Calculated properties

* CH2CH2I on the Ir(111) surface at a hexafluoroacetylacetonate precoverage of 1.9 nm⁻², 1.61 nm² cell, hfac: hexafluoroacetylacetonate: rev-vdW-DF2 (remark: this method missed its lab check on clean surfaces) formation energy (gas-phase references: CH4, HI, H2) 0.47 eV
* Rh(CH2CHCH2)(CO) adsorbed on the Rh(100) surface: RPBE//rev-vdW-DF2 (remark: the same calculation in rev-vdW-DF2 missed its lab check) formation energy w.r.t. Rh(s) + CH4(g) + H2O(g) + H2(g) 4.69 eV